{"formula": "clean TiN(100)", "case": "reaction Cu(dmap)2 → Cu(dmap)* + dmap* (Cu(dmap)2 = bis(1-dimethylamino-2-propoxo)copper), slab cell with a surface area of 1.78 nm²", "xc": "r²SCAN+rVV10", "remark": "a structure isn't fully relaxed", "Cu–O separation at the saddle point for the bond that breaks [Å]": 3.34, "Cu–N separation at the saddle point for the bond that breaks [Å]": 4.81, "minimum possible magnitude of the transition state's imaginary frequency [cm⁻¹]": 65, "zero-point energy correction to the transition-state energy relative to the separated reactants [eV]": 0.00}